Task: estimate the DFT-r2SCAN result for the magnesium phosphide (111) surface (space group Pn-3m) (13.9 Å thick film).
Answer: ionization energy 4.3 eV

Q: What does DFT-r2SCAN give for the 3C-silicon carbide (110) surface (hydrogen-terminated film, 14.0 Å thick)?
A: The ionization energy is 5.3 eV.

Q: What does DFT (LDA) give for a neutral gallium vacancy in gallium(III) phosphide (space group R-3m) (28-atom simulation cell, P-rich chemical potentials) (remark: doubtful: it includes the strain energy of another functional's geometry)?
A: The formation energy is 2.5 eV.

Q: What does DFT-PBEsol give for a neutral nitrogen vacancy in wurtzite aluminum nitride (space group P6_3mc) (36-atom simulation cell, Al-rich chemical potentials)?
A: The formation energy is 3.1 eV.

Q: What does DFT-r2SCAN give for the Al4ZnPd (100) surface (space group I422) (12.4 Å thick film) (remark: doubtful: it includes the strain energy of another functional's geometry)?
A: The surface energy is 1.1 J/m².

Task: estimate the MACE-MPA-0 (machine-learned potential) result for Ge2Sb2Se5 (space group Cm).
Answer: volume 28 Å³ per atom

Experimentally, GaTe (C2/m) has an ionisation energy of 4.95 eV.
Task: estimate the HSE06@PBE result for a 2D slab of gallium(II) telluride (space group R3m) (2L) (remark: doubtful).
Answer: ionization energy 5.1 eV

Task: estimate the PET-OMAD-S (machine-learned potential) result for AlInNSb (space group P3m1) (remark: without LO-TO splitting).
Answer: highest zone-center phonon 656 cm⁻¹

Q: What does DFT-PBEsol give for a neutral mercury vacancy in HgCdMg2Te4 (space group P1) (simulation box of 32 atoms)?
A: The largest spin moment on one atom is 0.010 μB.

Q: What does DFT-PBE give for the Ga3As2Sb (010) surface (space group Imm2) (6.3 Å thick film)?
A: The electron affinity is 4.5 eV.

Task: estimate the DFT (LDA) result for HfZrBr8 (space group P2).
Answer: highest zone-centre vibration of the computed cell 289.7 cm⁻¹

Q: What does DFT-PBEsol give for the ZnHg2Mg2Te5 (010) surface (space group Cm) (9.0 Å thick film)?
A: The mean distance to the nearest neighbour is 2.696 Å, the distance between the film's outermost nuclei is 7.494 Å and the shortest distance between two atoms is 2.575 Å.

Q: What does DFT-PBEsol give for the (11-20) surface of HgZnSe2 (space group R3m) (8.3 Å film)?
A: The ionization energy is 5.6 eV.

Task: estimate the DFT-PBE result for tin-site bismuth (next to 3 S and 3 Se) in a sheet of Sn3S2Se4 (1 out of 9).
Answer: work function 6.1 eV

Task: estimate the DFT-PBEsol result for carbon-site nitrogen (site 3 of 6) in TiSiC2 (space group P3m1) (x_N = 16.7%).
Answer: lattice constant a 3.151 Å, lattice constant c 15.92 Å, mean distance from the doped site to its 4 nearest neighbours 1.937 Å and change in volume per atom -1.393 %

Task: estimate the LAK result for the monoclinic nickel diphosphide (001) surface (14.5 Å thick film) (remark: doubtful: it includes the strain energy of another functional's geometry).
Answer: surface energy 1.7 J/m²

Q: What does GFN1-xTB (tight binding) give for B6P5N (space group Cm)?
A: The shear modulus (Hill average) is 151.7 GPa, the Young's modulus (Hill average) is 357.1 GPa, the Poisson's ratio (Hill average) is 0.177 and the Vickers hardness (empirical estimate) is 22.91 GPa.

Q: What does DFT-PBEsol give for silicon-site silver (site 1 of 2) in coesite (silicon dioxide) (1 out of 8)?
A: The substitution energy is 12.0 eV.

Task: estimate the DFT (LDA) result for a 2D slab of indium monosulfide (space group P-6m2) (4L).
Answer: ionization energy 6.0 eV

Q: What does r2SCAN+D3(BJ) give for As substituting for S in Hf2SSe2Te (space group P3m1) (1 in 4)?
A: The density of states within about 0.4 eV of the Fermi level is 0.186 states/eV per atom.

In experiments on bulk CaSe (NaCl type, Fm-3m), the band gap is 3.85 eV (single crystal, 2 K, indirect, X conduction band to Gamma valence band).
Task: estimate the PBE0@PBE result for the rocksalt calcium selenide (110) surface (space group Fm-3m) (10.4 Å thick film).
Answer: computed band gap 3.5 eV

Q: What does PBE+D3 give for the SnSiO4 (100) surface (space group C2) (9.9 Å thick film)?
A: The ionization energy is 6.9 eV.

Q: What does DFT-PBEsol give for SiC3 (space group P-4m2)?
A: The density is 3.349 g/cm³, the mean distance to the nearest neighbour is 1.686 Å, the mean distance from C to its 4 nearest neighbours is 1.702 Å and the mean distance from Si to its 4 nearest neighbours is 1.829 Å.

Task: estimate the DFT-PBE result for a 2D slab of PtTeS (remark: doubtful: the cell and its end members may not have kept one structure).
Answer: energy of mixing from PtTe2 and PtS2 as such sheets 39.56 meV/atom

Q: What does DFT-PBE give for the TaSiC2 (11-20) surface (space group P3m1) (6.4 Å thick film)?
A: The mean distance to the nearest neighbour is 1.897 Å, the distance between the film's outermost nuclei is 4.961 Å and the shortest distance between two atoms is 1.806 Å.

Q: What does DFT-PBEsol give for carbon-site selenium (next to 2 Ta and 4 W) in W3TaC4 (space group Pmm2) (1 out of 16)?
A: The density of states within about 0.4 eV of the Fermi level is 0.253 states/eV per atom.

Task: estimate the DFT-r2SCAN result for Sn2SiGe5 (space group Cm) (remark: doubtful: it includes the strain energy of another functional's geometry).
Answer: energy of mixing from SnSi3 and SnGe3 in the R3m structure 1.082 meV/atom

Task: estimate the PBE0 result for Zn substituting for Hg in Hg4Te3Se (space group P-43m) (1 in 16).
Answer: computed widest gap near the Fermi level 0.958 eV and computed gap between filled and empty levels 0.958 eV

Task: estimate the DFT-PBEsol result for the In3PAsSb (11-20) surface (space group P3m1) (8.7 Å thick film).
Answer: electron affinity 4.0 eV

Task: estimate the r2SCAN+rVV10 result for the L10 NiPd (110) surface (11.3 Å thick film).
Answer: magnetic moment 0.6 μB per atom

Q: What does PBEsol+D3(BJ) give for Hg2Mg2SeS3 (space group Fmm2)?
A: The volume is 25 Å³ per atom.

Task: estimate the HSE06@PBE result for the zincblende tin carbide (110) surface (hydrogen-terminated film, 5.4 Å thick).
Answer: electron affinity 2.1 eV